| formula | system | theory | remark | log10 of the rate constant of crossing the barrier in s⁻¹ (from the adsorbed state, 25 °C) | log10 of the rate constant of crossing the barrier in s⁻¹ (from the adsorbed state, 250 °C) | log10 of the rate constant of crossing the barrier in s⁻¹ (from the adsorbed state, 600 °C) |
|---|---|---|---|---|---|---|
| amorphous SiO2 slab with an areal density of 4.1 OH per nm² | etch step (*O)Si(OH)3 + H2O(g) + H2O(g) → *OH + H2O(g) + Si(OH)4(g) (H2O breaking the last Si-O back bond, with a second H2O as the proton's relay; once the site has reacted with 1 H2O), initial first coordination shell of one Si: four O neighbors at 1.61, 1.62, 1.63, 1.64 Å, in-plane cell area 1.45 nm² | transition-state theory on r2SCAN+rVV10 | this method missed its lab check on barriers; a higher saddle may lie on the way; one patch of a glass that a learned potential made; one site of one small amorphous model; the products lie above the transition state; the surface is metastable, as it has a lower form | -16.6 | -4.6 | 1.7 |